DFT results

When B on Mg's site next to Sc on Mg's site in MgO (Fm-3m) (charge +2, Cs symmetry, local vibrational mode: the 2nd highest of 4) is calculated with RPBE at r2SCAN's lattice (remark: its lab check passed, but had no case like this), the harmonic vibrational wavenumber is 1122 cm⁻¹.